formula, symmetry, system, method, work function [eV]
tantalum gallium carbide (Ta₄Ga₃C₃), P-3m1, (0001) facet, r2SCAN meta-GGA, 4.55